First-principles data

According to LAK on r²SCAN geometries, an O atom (bonded to 3 In and 1 Ga; 3.00 Å from the defect) at an O vacancy (charge 0; the missing O was bonded to 2 In and 1 Ga; nearest metals In at 1.5 Å, In at 1.8 Å, Ga at 2.2 Å, In at 3.6 Å and Ga at 3.7 Å) in amorphous In-Ga-Zn oxide (In:Ga:Zn = 3:2:1) (remark: such values missed their lab check; a learned potential made the glass; the structure isn't a minimum in HSE06) has an electric quadrupole coupling constant C_Q of the O-17 nucleus of -3.02 MHz.

According to r²SCAN+rVV10, the band of the scissor of NH2 bonded to Si (7 modes per cell) at the reacting site before the step N-H* + HfI4 → N-HfI3* + HI on β-Si3N4(0001) surface terminated with 6.0 NH2 and 6.0 NH per nm² (cell area 1.5 nm²) (remark: not checked against measurements) has an out-of-plane IR intensity per cell of 220 km/mol.

At the B2GP-PLYP-D3(BJ)//ωB97X-D3(BJ) level, the gas-phase dissociative electron attachment e⁻ + LaH(OEt)2 → LaH(OEt) + OEt⁻ (remark: not checked against measurements) shows a thermodynamic energy threshold E_thr at 0 K of 3.18 eV.

At the rev-vdW-DF2//r²SCAN+rVV10 level, the reaction Cu* + THF(g) → Cu(THF)* at a top Cu atom (originally bonded to 3 Cl) on CuCl (110) (1.60 nm² surface cell) (remark: not checked against measurements; the whole slab distorted, so it may not be the real surface) shows a reaction energy of ligand uptake of -0.67 eV.

According to hybrid DFT (HSE06), a Mn substitutional on Hf (Mn_{Hf}) in HZO (space group No. 7) (spin-3/2 center of approximate C1 symmetry in the 0 charge state, polar o-phase, Hf and Zr ordered on alternate (001) planes) has a sum of Hf atomic spin populations of 0.01 electrons, a sum of Mn atomic spin populations of 3.08 electrons, a sum of O atomic spin populations of -0.11 electrons and a sum of Zr atomic spin populations of 0.02 electrons.

At the ωB97M(2) with measured sublimation enthalpies level, the reaction Ru(hfac)2(CO)2(g) + 12 O3(g) + 5 H2(g) → Ru(s) + 6 CO2(g) + 6 CO(g) + 12 O2(g) + 12 HF(g) (hfac: hexafluoroacetylacetonate) (remark: the same calculation in ωB97M-V missed its lab check) shows a change in enthalpy on reaction, ΔH, at 298 K of -49.75 eV.

According to HSE06 on r²SCAN geometries, an O atom (bonded to 1 In and 2 Ga; 3.55 Å from the defect) at an O vacancy (charge +2; the missing O was bonded to 1 In, 1 Ga and 2 Zn; nearest metals Ga at 2.1 Å, Zn at 2.4 Å, In at 2.6 Å, Zn at 2.8 Å and In at 3.1 Å) in amorphous 2:1:2 indium-gallium-zinc oxide (remark: such values missed their lab check; a learned potential made the glass; includes a lasting rearrangement of the glass) has an electric quadrupole coupling constant C_Q of the O-17 nucleus of 4.12 MHz.

According to r²SCAN molecular dynamics, one impact of a neutral 25 eV Kr atom on amorphous SiO2 with fluorine, reconstructed (θ = 0°, impact point 0.1 Å from the uppermost Si atom, impact parameter 0.89 Å to an F at +0.8 Å and 0.10 Å to an Si at −0.4 Å relative to the top, T_s = 0 K, depth positive below the highest host atom, negative above) (remark: the total energy wasn't well conserved; one trajectory, not a mean; a learned potential made the glass) has a total kinetic energy of the slab atoms after 347.7 fs of 6.27 eV and a total kinetic energy of the slab atoms after 431.7 fs of 5.20 eV.

At the HISS level, Si dangling-bond defect of the Si_2O≡Si type near the interface of Al2O3 on Si(001) (0.6 Å into the Si from interface 2, the lower (001) face of Si against Al2O3, total charge 0, reaction: Si-F + H2O → Si-OH + HF) (remark: one path at one site in one model; an end point may not be fully relaxed; the path dips below its end; not checked against measurements) shows a FS energy vs. lone neutral passivated center and H2O(g) of 0.61 eV.

At the r²SCAN+rVV10 level, W_3 on unpassivated Si(100) p(2×2) (buckled-dimer reconstruction) (remark: this method missed its lab check; reactions weren't searched for, so a lower one may exist) shows an energy of the configuration with broken surface bonds relative to the lowest-energy intact one of -0.54 eV.

According to harmonic transition-state theory on r²SCAN+rVV10//rev-vdW-DF2, the Langmuir–Hinshelwood step MoF6* + Al* → MoF5* + AlF* on the (321) surface of Mo precovered with 5.4 Al per nm² (surface cell area 1.11 nm²) (remark: the same calculation in rev-vdW-DF2 missed its lab check on clean surfaces' barriers; a lower minimum lies just before the saddle; may be too fast, as any rise to the separated fragments isn't counted; further bonds break past the saddle) has a log10 of the forward reaction rate per site in s⁻¹ at unit coverages and 200 °C of 8.9, a log10 of the forward reaction rate per site in s⁻¹ at unit coverages and 300 °C of 9.7 and a log10 of the forward reaction rate per site in s⁻¹ at unit coverages and 400 °C of 10.2.

At the PBEsol on HSE06 geometries level, Li on Zn's site next to Li on Zn's site in InGaZnO4 (space group P2/m) (Ga and Zn ordered in rows, charge -1, spin 1/2, about Cs symmetry, nucleus: Ga with 5 O at 1.88 to 2.12 Å, 1.89 Å from the atom with the most spin) shows an e²qQ/h for ⁶⁹Ga of -3.81 MHz and a ∫(ρ↑ − ρ↓) dV over the atom's Voronoi cell of -0.009 electrons.

According to r²SCAN+rVV10, perovskite BaZrO3 with 1 Bi and 1 Na both substituting for Ba per 8 formula units (lowest-energy configuration found, zero stress, space group Pm) (remark: not checked against measurements) has an average Ba–ligand bond length of 2.919 angstrom, a shortest Ba–ligand distance of 2.707 angstrom, a Ba-site ECoN of 11.2, a maximum Ba displacement from the ideal position of 0.18 angstrom, an average Na–ligand bond length of 2.739 angstrom and a shortest Na–ligand distance of 2.552 angstrom.

According to ωB97M-V//ωB97X-D3(BJ), the reaction of SiH(CH3)3 with H2 to form SiH2(CH3)2 and CH4 in the gas phase (remark: this method missed its lab check on activation energies) has an enthalpy of activation at 298 K (singlet pathway, from separated reactants) of 295.1 kJ mol⁻¹.

At the DFT (r2SCAN) level, the complex formed by a N substitutional on O and a Zr substitutional on La (N_{O}–Zr_{La}) in hexagonal lanthanum oxide (ground-state configuration in each charge state) (remark: its two charges lie on unlike sites or axes; not checked against measurements) shows a transition level (+3/0) above E_v of 1.28 eV, a rate of change with pressure of E_T − E_V for the (+3/0) level of -18 meV/GPa and a pressure coefficient of E_C − ε(+3/0) of 19 meV/GPa.

According to LAK on r²SCAN geometries, Br-substituted CdTe (F-43m, 3.12% Br occupancy on the Te site, 4.5×10²⁰ cm⁻³) (ordered neutral dopants, r2SCAN+rVV10 lattice parameters of the pristine host, spin-orbit coupling neglected) (remark: not checked against measurements; the Fermi level is uncertain; the sampled k-points may miss some valleys) has a Fermi level position above the CBM of 0.926 eV.

At the ωB97X-D3(BJ) level, the transition state of the gas-phase oxygen transfer Pt(CH3)2(CO)2 + N2O → PtO(CH3)2(CO)2 + N2 (singlet path) shows an imag. freq. (abs. value) of 566 cm-1 and a Hirshfeld charge of the first reactant fragment of 0.24 e.

At the HSE06 on r²SCAN+rVV10 geometries level, a bilayer of GaSe-type GaInS2 (S-Ga-In-S from the bottom) on ZrS2 in AbC BaaB stacking (registry given bottom first, anions in caps, strained to a shared lattice constant a) (remark: not checked against measurements) shows an E_VBM − E_vac (top-side vacuum, k at 0.21 of Γ→K) of -7.092 eV, a projected weight of the highest-energy valence band state on layer 1 from the bottom of 11 %, a projected weight of the highest-energy valence band state on layer 2 from the bottom of 89 %, an E_CBM at M w.r.t. the vacuum above the top surface of -5.546 eV, a layer 1 character of the conduction-band minimum (bottom layer = 1) of 99 % and a layer 2 character of the conduction-band minimum (bottom layer = 1) of 1 %.

At the detailed balance with unit sticking on optB88-vdW//rev-vdW-DF2 level, Al(iPr-amd)(C2H5)2 adsorbed on Al/Cu-terminated θ-CuAl2(101) (iPr-amd: N,N'-diisopropylacetamidinate) (remark: the same calculation in rev-vdW-DF2 missed its lab check on binding energies) shows a base-10 logarithm of the desorption rate constant in s⁻¹ at 200 °C of 8.1, a base-10 logarithm of the desorption rate constant in s⁻¹ at 300 °C of 10.3 and a base-10 logarithm of the desorption rate constant in s⁻¹ at 400 °C of 11.7.

At the r²SCAN + T-matrix and Boltzmann transport level, a K atom occupying a Zn lattice site in ZnO (zinc oxide) (charge -1, no free-carrier scattering, 1e20 defects/cm³, averaged over directions) (remark: this method missed its lab check on dopants that give free carriers; the defect's scattering is probably a little low) shows a lattice thermal conductivity κ_L at 300 K including only the force-constant perturbation of the defect of 28.6 W/m-K.

According to BEEF-vdW on rescaled rev-vdW-DF2 geometries, S absorbed interstitially just under the Si-terminated Mo3Si(110) surface (1.5 S atoms/nm², lowest-energy site within 2.15 Å below the surface) (remark: the same calculation in rev-vdW-DF2 missed its lab check on pure metals; a host atom moved far off its site; metastable, as a structure with a displaced host atom lies lower) has an absorption energy (S referenced to gas-phase H2S − H2, negative = exothermic) of 2.83 eV and an E_rel with respect to S_ads of 4.52 eV.

At the DFT (r2SCAN) level, a Zn atom (bonded to 4 O; 3.74 Å from the defect) at two interstitial H from a split H2 (charge 0; as one H on metal and a hydroxyl; the metals nearest to either H are Zn at 1.7 Å, Zn at 1.8 Å, In at 2.7 Å, Zn at 2.7 Å and Zn at 2.7 Å) in amorphous 5:1:6 indium-gallium-zinc oxide (remark: not checked against measurements; a learned potential made the glass; with the core hole its sign may differ) shows an initial-state contribution to the Zn 1s binding energy shift from the average over Zn atoms in the defect-free film of 0.13 eV and an initial-state contribution to the Zn 1s binding energy shift, referenced to the same atom with no defect present of 0.22 eV.

At the optB88-vdW on rev-vdW-DF2 geometries level, an ordered monolayer of the phosphonic acid C6H2F5O3P (R-PO(OH)2 → RPO3H* + H*, R = pentafluorophenyl, H* on a surface anion) on bare m-HfO2(-111) surface (packing density 3.44 molecules/nm², 3 per supercell) (remark: not checked against measurements) shows an energy change per molecule on reaction of the gas with the uncoated surface (negative if energy is released) of -3.80 eV.

According to HSE06 on r²SCAN geometries, an O atom (bonded to 4 In; 2.84 Å from the defect) at an O vacancy holding one H (charge +1; as H on metal; the missing O was bonded to 2 In and 2 Zn; nearest metals Zn at 1.9 Å, In at 2.1 Å, Zn at 2.6 Å, In at 3.0 Å and In at 3.6 Å) in amorphous oxide of In and Zn in the atomic ratio 1:1 (remark: such values missed their lab check; a learned potential made the glass) has an electric quadrupole coupling constant C_Q of the O-17 nucleus of 1.58 MHz.

According to hybrid DFT (HSE06), the complex formed by a Be substitutional and a Be substitutional (Be_{C}–Be_{C}) in diamond (carbon) (ground-state configuration in each charge state) has a ΔE^f (q = 0, hydrostatic, ΔV/V_0 = -1.5%) of 256 meV, a ΔE^f (q = 0, hydrostatic, ΔV/V_0 = +1.5%) of -261 meV, a formation energy shift for q = 0 under -2% in-plane biaxial strain on (001), energetically preferred orientation of 529 meV, a formation energy shift for q = 0 under +2% in-plane biaxial strain on (001), energetically preferred orientation of -682 meV, a change in defect formation energy at -1% strain under uniaxial stress along [110] for charge state 0, most favorable orientation of 56 meV and a change in defect formation energy at +1% strain under uniaxial stress along [110] for charge state 0, most favorable orientation of -236 meV.

At the r²SCAN+rVV10 level, the reaction O-H* + Ti(OiPr)4 → O-Ti(OiPr)3* + iPrOH (first ligand exchange) on hydroxyl-covered β-Ga2O3(010) surface bearing 5.8 terminal and 5.8 bridging OH groups nm⁻² (1.37 nm² surface cell) (remark: crowded by its periodic images) shows a R(H-O) in the transition-state geometry, new bond of 1.34 angstrom, a R(Ti-O) in the transition-state geometry, new bond of 2.14 angstrom, a transition-state interatomic distance of the O–H bond broken in the reaction of 1.13 angstrom, a transition-state interatomic distance of the Ti–O bond broken in the reaction of 2.11 angstrom and a minimum possible magnitude of the imaginary frequency at the saddle point of 222 cm-1.

At the r²SCAN ΔSCF on r²SCAN+rVV10 geometries level, a Si atom (bonded to N and 3 C; one of 2 alike) of intact adsorbed SiMe3(NHSiMe3) on bare GaAs(110) surface (adsorbed at a surface density of 0.74 × 10¹⁴ per cm²) (remark: its lab check passed, but had no case like this) shows a Si 2p3/2 binding energy (referenced to the vacuum level of the adsorbate-free surface, calibrated to one measured line) of 106.20 eV.

At the r²SCAN on HSE06 geometries level, the complex formed by a Ta substitutional on Zr and interstitial H (Ta_{Zr}–H_{i}) in monoclinic zirconia (charge -1, spin 1/2, about C1 symmetry, nucleus: O with 2 Zr at 2.02 to 2.11 Å, 1 Ta at 2.09 Å and 1 H at 2.15 Å, 2.09 Å from the atom with the most spin) shows a C_Q(¹⁷O) of -1.86 MHz and a ∫(ρ↑ − ρ↓) dV over the atom's Voronoi cell of 0.032 electrons.

According to HSE06 on r²SCAN geometries, copper(I) iodide (space group No. 216) (stretched along [111], otherwise unconstrained) (remark: the same calculation in r2SCAN missed its lab check; the functionals may not fail in the same way) has an ideal tensile strength estimated at the r2SCAN peak strain of 5.53 GPa.

At the ωB97X-D3(BJ) level, the association complex formed by IrCl3 and Al(C2H5)3 in the gas phase before they exchange ligands to yield Ir(C2H5)Cl2 and Al(C2H5)2Cl (on the triplet surface) shows an Ir–Cl distance (bond broken in the reaction) of 2.33 angstrom, an iridium-chlorine bond order from Mayer analysis for the bond that the reaction breaks of 0.56, an Al–C distance (bond broken in the reaction) of 2.44 angstrom, an aluminum-carbon bond order from Mayer analysis for the bond that the reaction breaks of 0.44, an Ir–C distance (bond formed in the reaction) of 3.39 angstrom and a Mayer bond order (MBO) of the Ir–C bond created during the reaction of 0.02.

According to binary-encounter-Bethe (BEB) theory on Hartree-Fock orbitals with an ωB97M-V threshold, gaseous Cr(CO)4(OH2) (name: aquatetracarbonylchromium) (remark: not checked against measurements; its ionization threshold is unsure) has a Maxwellian electron-impact ionization rate coefficient at T_e = 2 eV of 8.1e-16 m³/s, a Maxwellian electron-impact ionization rate coefficient at T_e = 3 eV of 4.1e-15 m³/s, a Maxwellian electron-impact ionization rate coefficient at T_e = 5 eV of 2e-14 m³/s and a Maxwellian electron-impact ionization rate coefficient at T_e = 10 eV of 1e-13 m³/s.

At the r²SCAN ΔSCF on r²SCAN+rVV10 geometries level, an F atom (in C5HF6O2; bonded to C; F-C 1.31 Å; one of 2 alike) of reacted hexafluoroacetylacetone (enol) (split into C5HF6O2 (on Ga and N) and H (on N)) on bare GaN(10-10) surface (adsorbed at a surface density of 1.01 × 10¹⁴ per cm²) (remark: its lab check passed, but had no case like this; other products may be lower) shows a F 1s binding energy (referenced to the vacuum level of the adsorbate-free surface, calibrated to one measured line) of 693.63 eV.